compound & case & functional & remark & ⁶⁷Zn quadrupole coupling constant (C_Q) [MHz] & quadrupolar asymmetry parameter ηQ \\
\hline
amorphous form of InGaZnO4 & Zn atom (neighbours O at 1.96, 2.00 and 2.03 Å; H at 1.57 Å; nearest metal Zn at 2.72 Å; 1.57 Å from the defect) at an O vacancy holding one H (charge +1; as H on metal; the missing O was bonded to 1 In, 1 Ga and 2 Zn; nearest metals Ga at 2.0 Å, Zn at 2.2 Å, Zn at 2.4 Å, In at 3.0 Å and Ga at 3.1 Å) & LAK on r2SCAN geometries & such values missed their lab check; a learned potential made the glass & -18.4 & 0.77 \\